Simulation summary

crystal, symmetry, system, method, remark, ⁵⁵Mn isotropic hyperfine coupling constant [MHz], A_aniso(⁵⁵Mn) (A∥ = A_iso + 2A_aniso) [MHz]
monoclinic hafnium dioxide, #14, "Mn(Hf), charge 0, spin 3/2, about C1 symmetry, nucleus: Mn with 6 O at 1.84 to 2.16 Å, part of the defect and with the most spin", r2SCAN on HSE06 geometries, "transition-metal guests' couplings missed their lab check; the orbital term is left out, and may be large", -110, 4.73
4H-carborundum, -, "Mn(Si), 4H polytype, charge -2, spin 5/2, on the hexagonal site of Si, about C3v symmetry, nucleus: Mn with 4 C at 2.06 to 2.07 Å, part of the defect and with the most spin", DD-PBE0 on HSE06 geometries, "transition-metal guests' couplings missed their lab check; the orbital term is left out, and may be large", -70.4, -0.37